Simulation summary

| formula | space group | case | method | remark | result |
|---|---|---|---|---|---|
| Hf2N2Te | Immm, no. 71 | - | r²SCAN | - | formation energy -1.7 eV/atom |
| CdInGaSe2Te2 | C2, no. 5 | under uniaxial strain of +2.4% in the [001] direction, other dimensions fixed | GGA-PBEsol | without LO-TO splitting | highest zone-center phonon frequency 233 cm-1 |